* O at a regular Si–Si bond near the interface of SiO$_2$ on relaxed (unstrained) Si$_{0.25}$Ge$_{0.75}$(001), 0.7 angstroms inside the Si$_{0.25}$Ge$_{0.75}$ from interface 2: TASK (remark: one site in one model; shallow levels aren't counted) stable charge from the valence band maximum to the conduction band minimum of Si$_{0.25}$Ge$_{0.75}$ 0.00 e